Calculated properties

| Formula | Space group | Functional | Photodiode electron mobility μn [cm2/V·s] | μp in the photodiode [cm2/V·s] |
|---|---|---|---|---|
| hexagonal YGaO3 | P6_3cm | AMSET (on r²SCAN's bands) | 144.0 | 8.6 |